Simulation summary

At the HSEsol level, the (100) face of Mn$_3$Co$_4$Ga in I4/mmm (d$_{slab}$ = 4.0 Å) (remark: doubtful: it includes the strain energy of another functional's geometry) shows a surface energy of 1.60 J m⁻².

At the HSE06 hybrid DFT level, Al$_{Pt}$ in Ca$_2$PtSi in R3m (1-in-7 replacement) (remark: doubtful) shows a substitution energy of 1.79 eV.

According to PBEsol+DMFT, Fe$_4$Ni$_3$Pt in I4/mmm has a maximum long-time d-shell magnetic moment in the paramagnetic phase of 2.206 μ_B and a largest equal-time local magnetic moment of any d shell of 2.576 μ_B.

According to r2SCAN meta-GGA, AgCrTiS4 in P2 has a largest single-site spin moment (m$_{max}$) of 2.833 μ_B.